Computed values

[rev-vdW-DF2] α-OSn, two-dimensional (2D) nanosheet, layer number N = 1: electron affinity = 2.6 eV; vs lab value: OSn (P4/nmm): electron affinity = 3.8 eV (printed film about 4 nm thick, UPS)
[DFT (LDA)] Br₆Cs₂HgSn (space group R3̄), (112̄0) face, 12.0 Å slab: electron affinity = 4.9 eV
[DFT (PBEsol)] GeSe₂Sn, Bi_{Se} (next to 2 Ge and 1 Sn) in a sheet, substituted fraction x = 1/16 (remark: doubtful: the result may have an error that comes from the set-up or the analysis): mean distance from the doped site to its 3 nearest neighbours = 2.917 Å
[DFT (r2SCAN)] HfNi₂Si₂ (space group I4/mmm), K_{Hf}, substituted fraction x = 1/5: substitution energy = 4.1 eV
[DFT (r2SCAN)] Cl₂CrO₂Tl (space group Pmm2), two-dimensional (2D) nanosheet, layer number N = 1: calculated band gap = 1.3 eV
[HSE12s] Al₄As₃Ga₂P₃ (space group P3m1), Ge_{Ga} (site 1 of 2), substituted fraction x = 1/8: calculated gap between filled and empty levels = 0.000 eV
[HISS] FeGaMnNi (space group F4̄3m), (110) face, 4.0 Å slab (remark: doubtful): work function = 4.1 eV
[optB86b-vdW] Ba₂PtSi (space group R3m), V_{Pt}⁰, 28-atom host supercell, chemical potentials taken from the elemental phases (remark: doubtful: it includes the strain energy of another functional's geometry): formation energy = 2.4 eV